At the ωB97M-V/SMD//B3LYP-D4 level, the second transition state in the aqueous cleavage of the Ge-O bond of Ge(OH)3-OSiH3 (a cluster model of SiGe's oxide) by water (4 further explicit waters, in pure water, associative path; at this point: 2 H transfers) shows a Ge–O(leaving group) Wiberg bond index of 0.55, a net atomic charge of the germanium centre from intrinsic atomic orbitals of 1.72 e and an intrinsic atomic orbital (IAO) charge of the departing oxygen of -0.99 e.